Calculated properties

Compound  Space group  Method  Result
Be₂CsSbBr₈  R3̄, #148  r2SCAN + SOC  r2SCAN gap with the coupling 2.68 eV
GaAgAt₄  I4̄, #82  r2SCAN+rVV10 shifted to the HSE06 gap  calculated onset above band gap 0.05 eV; onset of direct absorption at 10 per μm 2.81 eV; direct absorption at 589 nm 0.00 per μm; efficiency of an ideal solar cell 0.5 μm thick by direct absorption 15.7 %
CuRb₃Cl₄  Pmn2₁, #31  r2SCAN+rVV10  energy above hull 94 meV/atom; cohesive energy 3.27 eV/atom; density 2.70 g/cm³
Al₂Ag₂La  P4/nmm, #129  r2SCAN  nearest neighbours (Ag–Al) 2.58 Å; nearest neighbours (La–Ag) 3.40 Å